First-principles data

PET-OMat-S (machine-learned potential) gives rhombohedral Mn4GeTe5 [R-3m] (remark: not the ground state) a Hill shear modulus of 24.99 GPa, an E_Hill of 62.92 GPa, an elastic modulus C11 of 74.11 GPa, an elastic modulus C12 of 23.92 GPa, an elastic modulus C13 of 31.22 GPa and an elastic modulus C33 of 71.07 GPa.
EAM (force field) gives rhombohedral Ta2WCo9 [R3m] (biaxial ε∥ = +0.5%, (10-10) plane) an elastic strain energy of 0.403 meV per atom and a mean in-plane stress (negative in compression) of 1.087 GPa.
r2SCAN+rVV10 predicts that C [R-3m] (+1.2% shear strain between [1-100] and [11-20]) has a mean nearest-neighbor separation of 1.412 angstrom, a min. C–1NN distance of 1.412 angstrom and a longest C bond length in the first coordination shell of 1.423 angstrom.
hybrid DFT (HSE06) gives tetragonal VNbWRu3 [P4mm] (biaxial ε∥ = +1.6%, (001) plane) a computed Eg of 0.00 eV.
DFT (PBEsol) gives tetragonal Na2NbBr4I2 [I4/mmm] a computed Eg of 0.00 eV.
r2SCAN+D3(BJ) predicts that triclinic VS3 [P-1] (applied [100]–[010] shear of +4.5%) has a highest spin moment of any atom of 1.136 Bohr magnetons, an elastic strain energy of 3.635 meV per atom and a τ of 1.470 GPa.
MS0 gives orthorhombic CCl2F3I [Cmce] (remark: doubtful: it includes the strain energy of another functional's geometry) a formation energy of -0.88 eV atom⁻¹.
SevenNet-l3i5 (machine-learned potential) gives monoclinic PbGeAs2O8 [C2/m] a formation energy of -1.31 eV atom⁻¹.